Simulation summary

We ran r2SCAN on r2SCAN+rVV10 geometries on an N atom (in C8H25N4Sn; bonded to H, 2 C and Sn; donating an H bond to O) of reacted Sn(NMe2)4 (turned into C8H25N4Sn (with H from the slab, on Hf and O)) on hydroxylated monoclinic HfO2(-111), with 2.3 terminal OH and 2.3 bridging OH per nm² (coverage 0.76 per nm²) (remark: other products may be lower) and found that its ground-state QTAIM charge of N is -1.19 e, its Bader charge on core-ionised N, counting the hole's positive charge is -1.20 e and its extra electrons in the adsorbate's Bader volumes with the core hole relative to the ground state (overestimate of charge transfer) is 0.17.